Relaxed structures from a DFT study of the gas-phase protolysis GeCl3OH + H2O → GeCl2(OH)2 + HCl

They can include metastable forms and fragments. Learned potentials proposed many of the starting structures.

The reactants' complex (3 Cl, 1 Ge, 3 H and 2 O atoms, singlet), relaxed in ωB97X-D3(BJ):
9
pbc="F F F"
O -0.059 -1.273 -0.926
H -0.904 -0.812 -0.757
Ge 1.192 -0.427 -0.073
Cl 3.014 -1.418 -0.423
Cl 0.811 -0.369 2.021
Cl 1.357 1.597 -0.716
O -1.917 0.606 0.057
H -1.867 0.607 1.022
H -1.627 1.489 -0.206
